Calculated properties

crystal  space group  theory  remark  result
F7NSi  R3m  HSE06+D3  -  volume 18.3 Å³/atom
Ge3Se2Te  P-3m1  r2SCAN+rVV10  -  bulk modulus 31 GPa
ErIO  P4/nmm  r2SCAN+rVV10  4f moments left out  net magnetic moment 0.00 μB/atom
CuLiO2  Fd-3m  r2SCAN+U+rVV10  -  shear modulus 87 GPa; Young's modulus 217 GPa